1. a-InGaZnO$_{4}$ with interstitial O, at a site where it rests at charge 0 as a peroxide ion, with O bonded to Ga at 2.00 Å, Zn at 2.28 Å, and O bonded to Ga at 1.93 Å, Zn at 2.14 Å, In at 2.43 Å: HSE06 (relaxed in HSE06) (remark: a learned potential made the glass; not checked against measurements, and a related check on crystals missed; one site in one model; a lower form of another sort isn't counted) (0/−) CTL below the CBM 0.20 eV, (0/−) CTL above the VBM 2.22 eV